amorphous HfO2 film surface with an areal OH density of 6.7/nm², HfCl4 adsorbed on a full inhibitor layer of hexanethiol (bound by HexSH + OH* → C6H13S* + H2O; 4.2 per nm²), less one molecule per cell,, 1.19 nm² of surface per supercell by transition-state theory on HSE06-D3(BJ)//r2SCAN+rVV10 (remark: not checked against measurements; one patch of a glass that a learned potential made; with estimated vibrations) => Arrhenius activation energy of molecular desorption (250 °C) 2.11 eV, log10 of the rate constant of molecular desorption in s⁻¹ (150 °C) -7.4, log10 of the rate constant of molecular desorption in s⁻¹ (250 °C) -2.6, log10 of the rate constant of molecular desorption in s⁻¹ (350 °C) 0.7
the second transition state in the aqueous cleavage of the Ge-H bond of GeH(GeH3)F-H (a cluster model of germanium) by HF, 3 further explicit waters, etchant at 1 mol/L, associative path; at this point: Ge-H breaks and H transfer by B3LYP-D4/C-PCM => Ge-H distance (bond to the leaving group) 1.848 Å, magnitude of the imaginary frequency 1023 cm-1
gas-phase EI fragmentation WOS2 + e⁻ → [WS2]⁺ + O + 2e⁻ by PBE0-D3(BJ)//ωB97X-D3(BJ) (remark: not checked against measurements) => thermochemical threshold energy at 0 K 14.43 eV
Si(100)-(2×1), with one Cl on each dimer atom, O atom (bonded to 2 Si of the surface) of reacted H2O2 (split into H2O (with no bond to the surface) and O (on Si)), coverage 0.85 per nm² by r2SCAN ΔSCF on r2SCAN+rVV10 geometries (remark: not checked against measurements; other products may be lower) => core-level O 1s binding-energy shift (relative to O bonded to H and O in gaseous H2O2) -3.86 eV, initial-state part of the O 1s shift (relative to O bonded to H and O in gaseous H2O2) -0.33 eV, final-state (screening) part of the O 1s shift (relative to O bonded to H and O in gaseous H2O2) -3.53 eV
threefold-coordinated (sp²) amorphous BN, one H2 molecule by PBE0-D3(BJ) on r2SCAN+rVV10 geometries (remark: not checked against measurements; the glass is a bond-switching model; for the intact gas, which may also react with the glass; in some cells the gas reacts beyond the saddle) => barrier to permeation (highest point of the easiest path through the glass, relative to the free gas, median over 5 cells) 1.29 eV, barrier to diffusion (highest point of the easiest path through the glass, relative to the lowest site, median over 5 cells) 1.47 eV
N2H4 adsorbed on O-precovered Ru(0001) with 5.9 O atoms per nm², slab area 1.02 × 10⁻¹⁴ cm² per cell by r2SCAN+rVV10//rev-vdW-DF2 (remark: the same calculation in rev-vdW-DF2 missed its lab check on clean surfaces) => adsorption energy (negative if bound) -1.90 eV, change in adsorption energy from the clean surface (positive if weaker) 0.02 eV
InGaZnO4 (amorphous, quench rate = 270 K/ps), In atom (bonded to 6 O; to 5 O without the defect; 3.95 Å from the defect) at interstitial H (charge -1; as H on metal; nearest metals Ga at 1.6 Å, Zn at 2.3 Å, Zn at 2.5 Å, In at 3.1 Å and Ga at 3.1 Å) by r²SCAN (remark: not checked against measurements; a learned potential made the glass; usually not the lowest form at this charge; without the cell's charged background, about 0.2 eV higher per unit of positive charge; with the core hole its sign may differ) => initial-state In 1s binding-energy shift (relative to its element's mean in the defect-free film) -0.18 eV, initial-state In 1s binding-energy shift (relative to the same atom without the defect) -0.11 eV
single Bi atom on freestanding 1T-TiS2 monolayer with one S vacancy in the top S layer, relaxed adsorption geometry, approach from above by r2SCAN+rVV10 (remark: this method missed its lab check) => height above the sheet's mid-plane 2.22 Å
gaseous AlMe(iBu), name: isobutyl(methyl)aluminium by PBE0-D3(BJ)//ωB97X-D3(BJ) => adiabatic ionization energy 5.81 eV
(101) face of alpha-cristobalite SiO2 carrying 4.9 hydroxyls per square nanometre as single silanols, O atom (in Cl2HfO; bonded to Hf; accepting an H bond from O) of the adsorbed product of the step O-HfCl3* + O → O-HfOCl2* + Cl (earlier: HfCl4 binds at O-H and loses Cl as HCl), θ = 0.61 nm⁻² by r2SCAN ΔSCF on r2SCAN+rVV10 geometries (remark: its lab check passed, but had no case like this; the product may have lower forms; less sure, as electrons probably drifted into a level that the hole pulls down; about the mean of a spin-split line) => core-level O 1s binding energy (from the vacuum level of the adsorbate-free surface, calibrated to one measured line) 536.73 eV, core-level O 1s binding-energy shift (relative to the substrate's own line) -1.25 eV, final-state (screening) part of the O 1s shift (relative to the substrate's own line) -1.92 eV
reaction NiCp2(g) + 4 SiH2I2(g) → NiSi2(s) + 2 CpH(g) + 2 SiI4(g) + 3 H2(g) by optB88-vdW//rev-vdW-DF2 (remark: this method missed its lab check, putting depositions too far uphill) => electronic reaction energy -2.05 eV, reaction free energy with each gas at 1 bar (200 °C) -2.74 eV, reaction free energy with each gas at 1 bar (300 °C) -2.89 eV, reaction free energy with each gas at 1 bar (400 °C) -3.04 eV
V_O near the a-HfO2/1L-WS2 interface, depth 6.1 Å in a-HfO2 from interface 1, 3-fold Hf-coordinated site, E_F = E_V(1L-WS2), O2 molecule as reference by HSE06+D3(BJ) (remark: one site in one model; includes a wider rearrangement of the stack; not converged with the cell's size; a lower structure may be missing; not checked against measurements) => formation energy (charge +2) 1.08 eV
an isolated pair of neutral Cs and Ta atoms, lowest electronic state found by scalar-relativistic r2SCAN => energy of the next electron configuration found above the lowest (0.45 Å apart) 0.66 eV, energy of the next electron configuration found above the lowest (0.6 Å apart) 0.84 eV, energy of the next electron configuration found above the lowest (0.7 Å apart) 0.53 eV, energy of the next electron configuration found above the lowest (0.8 Å apart) 0.89 eV, energy of the next electron configuration found above the lowest (0.9 Å apart) 0.90 eV, energy of the next electron configuration found above the lowest (1 Å apart) 0.88 eV
bare Mo(110), MoO2Br2 adsorbed on a full inhibitor layer of bis(dimethylamino)dimethylsilane (bound by SiMe2(NMe2)2 → SiC6H17N2* + ½ H2; 2.0 per nm²), less one molecule per cell,, 1.54 nm² cell, gas at 10 Pa by transition-state theory on optB88-vdW//r2SCAN+rVV10 (remark: not checked against measurements; with estimated vibrations) => log10 of the equilibrium fractional coverage by the intact molecule, ignoring reactions (400 °C) 0.0
Ge(100)-(2×1)-H phase with all dimers doubly occupied as H–Ge–Ge–H, band of the Ge-H stretch of GeH bonded to three Ge (2 modes per cell) at the reacting site before the step Ge-H* + HfCl4 → Ge-HfCl3* + HCl, computational cell 1.3 nm² in area by r2SCAN+rVV10 => mean length of the stretching bonds 1.541 Å, Cartesian force constant between the bond's two atoms (along the bond) 15.0 eV/Å²
4H-SiC, Os-for-Si substitution, lowest-energy configuration for each charge state by HSE (remark: its two charges lie on unlike sites or axes; not checked against measurements) => transition level above valence band (+1/0) 1.04 eV, pressure coefficient of the transition level's height above the valence band (+1/0) 3 meV/GPa, pressure coefficient of the transition level's depth below the conduction band (+1/0) -1 meV/GPa
Ir (Fm-3m), interstitial helium at a coherent (111) twin boundary by r²SCAN => Bader charge of He (on the lowest site in the fault) -0.10 e, distance from He to its nearest atom (on the lowest site in the fault) 1.716 Å, Bader charge of He (far from the fault) -0.10 e, distance from He to its nearest atom (far from the fault) 1.756 Å, relaxation volume (far from the fault) 7.6 Å³
metal-ferroelectric-metal stack of (001)-oriented P4mm PbZr0.5Ti0.5O3 and Ag(001) electrodes at zero bias, 17 cation planes thick, ending in (Zr,Ti)O2, ordered alloy, fcc Ag strained to fit the film, abrupt single-domain model by r2SCAN+rVV10 (remark: this method missed its lab check; sensitive to the k-mesh; a band edge is near the Fermi level in r2SCAN+rVV10, so carriers may spill into the film; includes any change in the interface's bonding) => change in the electron barrier on polarization switching (pointing away from the electrode minus toward it) 1.59 eV, change in the electron barrier on polarization switching (pointing away from the electrode minus toward it, scaled to a thick film) 1.91 eV, effective screening length 0.100 Å
gaseous Te2, name: ditellurium by binary-encounter-Bethe (BEB) theory on Hartree-Fock orbitals with an ωB97M-V threshold (remark: not checked against measurements; its ionization threshold is unsure) => total electron-impact ionization cross section at 70 eV 11.1 Å², total electron-impact ionization cross section at 100 eV 9.85 Å², total electron-impact ionization cross section at 200 eV 6.86 Å², total electron-impact ionization cross section at 500 eV 3.65 Å², total electron-impact ionization cross section at 1000 eV 2.12 Å²
cubic Sc2O3 (Ia-3), F in an interstitial position by r2SCAN with HSE06 band edges (remark: a lower state may be missing; a charge may not be stable; the host's gap may be too narrow; the carriers probably lie mostly on the host's atoms; the guest may have taken a host atom's site) => transition level above valence band (+1/-1) 1.31 eV, transition level below conduction band (+1/-1) 4.38 eV
amorphous Si3N4 with 4.3 NH2 and 4.3 NH per nm², band of the rock of NH2 bonded to Si (the lower in wavenumber of 2 such; 4 modes per cell), 1.2 nm² cell by rev-vdW-DF2 (remark: such values missed their lab check in r2SCAN+rVV10; one small patch, and a learned potential made the glass) => harmonic wavenumber (intensity-weighted mean) 859 cm-1
SiMe3(NHSiMe3) adsorbed on bare NiSi(010), in the setting Pnma, whose b is the shortest axis, coverage 0.44 per nm², reacted: split into SiC3H9 (on Si) and SiC3H10N (on Si), 1 Si-N bond opened by r2SCAN+rVV10 (remark: not checked against measurements; the thin slab distorts; the surface is metastable, as it has a lower form; other products may be lower) => reactive adsorption energy from the gas (negative if exothermic) -2.10 eV
GeSi3 (P-4m2), La on Si's site, an ordered alloy, on the 2g site with 2 Si + 2 Ge neighbours at a mean 2.38 Å by r²SCAN => unpaired electrons (charge +1) 0.0, unpaired electrons (charge 0) 1, unpaired electrons (charge -1) 0.0, local moment on the La atom (charge 0, in its PAW sphere) 0.04 μB
gas-phase ligand exchange between Ni(CH2CHCH2)2 and Si2H6 to form NiH(CH2CHCH2) and CH2CHCH2SiH2SiH3 by r2SCAN-D4//ωB97X-D3(BJ) (remark: not checked against measurements; the saddle lies below the separated products) => activation enthalpy at 298 K (from separated reactants, singlet path) 49.2 kJ/mol
gas-phase dissociation ZnEt(NHMe) → ZnEt + NHMe by CCSD(T)//ωB97X-D3(BJ) (remark: not checked against measurements) => bond dissociation energy at 0 K 3.35 eV
interstitial B at the metastable form of the coincidence interface of IrAl(110) with O-terminated α-quartz SiO2(0001), Γ = 1/1.27 atoms/nm², 10:6 interface supercell, twisted by 0°, SiO2 lattice strained 1.4% and -0.6% by RPBE (remark: not checked against measurements; an idealized interface, with no sites tried inside the SiO2; the partner has distorted; the clean interface may be only metastable) => segregation energy from an interstitial site in bulk IrAl (negative if bound) (most stable site) -5.06 eV
clean alpha-phase Al2O3(0001) substrate after Si2Cl6 adsorption, molecular adsorption, coverage 0.73 nm⁻² by r2SCAN+rVV10 (remark: at best metastable, as a reacted form is lower in r2SCAN+rVV10) => shortest bond from adsorbate Cl to surface Al 2.50 Å, largest change in Si-Cl bond length on adsorption 0.054 Å, largest change in Si-Si bond length on adsorption 0.043 Å
acid dissociation equilibrium [Au(NH3)3(H2O)]³⁺ ⇌ [Au(NH3)3(OH)]²⁺ + H⁺ in water by ωB97M-V/SMD//B3LYP-D4 with 12 explicit outer waters (remark: this method missed its lab check; the method's mean absolute error on like measurements is 1.6 log units) => pKa at 25 °C 0.8, standard Gibbs energy of reaction at 25 °C 4.3 kJ/mol
a single Cu adatom at a B step (with a triangular microfacet), with Al in every second site of its edge, of Cu(111) by transition-state theory on PBEsol with r2SCAN+rVV10's prefactor (remark: the same calculation in r2SCAN+rVV10 missed its lab check on barriers; the added element's arrangement is assumed; only a scale, as the barrier is under 3 kT) => rate per path of hopping on the terrace (25 °C) 1.5e+11 s⁻¹, rate per path of hopping on the terrace (100 °C) 2.5e+11 s⁻¹, rate per path of hopping on the terrace (250 °C) 4.6e+11 s⁻¹, rate per path of hopping on the terrace (400 °C) 6.4e+11 s⁻¹
extra H atom at an interstitial site near the amorphous HfO2/amorphous SiO2 interface, depth of 2.3 Å in amorphous SiO2 from interface 2, 1 O neighbor(s) in charge state +1, 1 Si neighbor(s) in charge state -1 by HISS (remark: one site in one model; a metastable level in HSE06; includes a wider rearrangement of the stack; the H stays a proton, with its electrons on the stack's own atoms; its depth differs with its charge; the same calculation in HSE06 missed its lab check) => transition level above valence band of amorphous HfO2 (+1/0) 5.71 eV
3R-Ta2CS2, at the r2SCAN equilibrium geometry by r2SCAN + Boltzmann transport with a constant mean free path (remark: this method missed its lab check; without dispersion, so weakly bound layers or chains may lie too far apart; the bands' parts of the mean Hall coefficient nearly cancel, so unequal scattering could change even its sign; so anisotropic that a polycrystal's value can lie far from the mean; numerically unsure, as it hardly conducts in one direction) => ordinary weak-field Hall coefficient at 295 K (negative if electron-like) (field along a) 3.89 ×10⁻¹⁰ m³/C, ordinary weak-field Hall coefficient at 295 K (negative if electron-like) (field along c) -4.67 ×10⁻¹⁰ m³/C, ordinary weak-field Hall coefficient at 295 K (negative if electron-like) (averaged over directions) 1.04 ×10⁻¹⁰ m³/C
gas-phase ion-pair formation e⁻ + TeCl(OiPr) → Te(OiPr)⁺ + Cl⁻ + e⁻ by PBE0-D3(BJ)//ωB97X-D3(BJ) (remark: not checked against measurements) => thermochemical threshold energy at 0 K 7.23 eV